vdW-DF gives a neutral Mn vacancy in InMnO3 in P63/mmc (30-atom cell) (remark: not the ground state) a N(E) within ~0.4 eV of E_F of 0.111 states/eV per atom, a spin polarization near the Fermi level of 76.33 %, a M_tot per cell of 17 Bohr magnetons and a largest atomic spin magnetic moment of 3.377 Bohr magnetons.
r2SCAN+SOC predicts that rhombohedral Al2Ru4NbTi in R-3m (remark: doubtful) has a N(E) within ~0.4 eV of E_F of 0.452 states/eV per atom.
DFT-r2SCAN gives monoclinic Zn3Pt3Ge2 in Pm a N(E) within ~0.4 eV of E_F of 0.310 states/eV per atom.
optB88-vdW predicts that monoclinic titanium(IV) telluride in C2/m has a N(E) within ~0.4 eV of E_F of 0.481 states/eV per atom.
DFT-r2SCAN predicts that a neutral vacant Al site (next to 8 Al, 1 Nb, 1 Ti and 2 W) in tetragonal Al12W2NbTi in I4/mmm (cell size N_atoms = 32) has a N(E) within ~0.4 eV of E_F of 0.250 states/eV per atom.
DFT-PBEsol predicts that As substituting for Ge in Si4C3Ge in Amm2 (1 in 4) has a N(E) within ~0.4 eV of E_F of 0.108 states/eV per atom.
DFT-PBEsol gives cubic molybdic oxide (remark: doubtful) a N(E) within ~0.4 eV of E_F of 0.196 states/eV per atom.
DFT-PBEsol gives trigonal Ti3CN2 in P-3m1 a N(E) within ~0.4 eV of E_F of 0.355 states/eV per atom.
PW91 gives Sr2MgReO6 in Fm-3m (remark: doubtful) a N(E) within ~0.4 eV of E_F of 0.346 states/eV per atom and a spin polarization near the Fermi level of 40.24 %.
r2SCAN+rVV10 gives a Mn-on-vanadium substitution in trigonal Mo3VN4 in P-3m1 (on 1 of 4 sublattice sites) (remark: doubtful) a N(E) within ~0.4 eV of E_F of 0.415 states/eV per atom.
PBE+D3 predicts that a neutral vacant Si site (site 6 of 8) in trigonal GeSi8C3 in P3m1 (cell size N_atoms = 36) has a N(E) within ~0.4 eV of E_F of 0.166 states/eV per atom.
DFT-PBE gives a Pb-on-In substitution (next to 4 Sb) in monoclinic Ga4In2AsSb5 in Pm (on 1 of 4 sublattice sites) a N(E) within ~0.4 eV of E_F of 0.139 states/eV per atom.
DFT (LDA) predicts that rhombohedral NbTiC2 in R-3m has a N(E) within ~0.4 eV of E_F of 0.324 states/eV per atom.
WC gives beta-brass (ZnCu) a N(E) within ~0.4 eV of E_F of 0.252 states/eV per atom.
DFT-PBE gives a neutral Co interstitial in CoSi2 in I4/mmm (under -1.2% of biaxial strain in the (001) plane, 24-atom cell) a N(E) within ~0.4 eV of E_F of 0.351 states/eV per atom.
LAK predicts that a Ga-on-Ge substitution (next to 6 Ge, 2 Ti and 4 W) in orthorhombic TiWGe2 in Pmm2 (12.5% Ga doping) has a N(E) within ~0.4 eV of E_F of 0.416 states/eV per atom.
rev-vdW-DF2 predicts that tetragonal TaTeF2 in P4/mmm has a N(E) within ~0.4 eV of E_F of 0.526 states/eV per atom.
WC gives Ta substituting for Hf in BaHfAl4 in F-43m (1 in 4) a N(E) within ~0.4 eV of E_F of 0.593 states/eV per atom.
DFT (LDA) gives Co substituting for Fe in bcc Fe in Im-3m (1 in 32) (remark: doubtful) a N(E) within ~0.4 eV of E_F of 0.983 states/eV per atom and a M_tot per cell of 66.61 Bohr magnetons.
DFT-r2SCAN gives a neutral vacant C site (site 3 of 3) in triclinic Zr8C3N5 in P1 (cell size N_atoms = 32) a N(E) within ~0.4 eV of E_F of 0.261 states/eV per atom.
vdW-DF-cx gives hexagonal NbSSe in P-6m2 (remark: doubtful) a N(E) within ~0.4 eV of E_F of 0.693 states/eV per atom.
PBE+D3(BJ) predicts that Bi substituting for Te in PtTe2 in P-3m1 (1 in 18) has a N(E) within ~0.4 eV of E_F of 0.368 states/eV per atom.
DFT-r2SCAN gives Ba substituting for La in LaPt5 in P6/mmm (16.7% Ba) a N(E) within ~0.4 eV of E_F of 0.616 states/eV per atom.
DFT-PBEsol predicts that a Ti-on-Ta substitution in tetragonal Co2IrTa in P4/mmm (12.5% Ti doping) has a N(E) within ~0.4 eV of E_F of 0.862 states/eV per atom.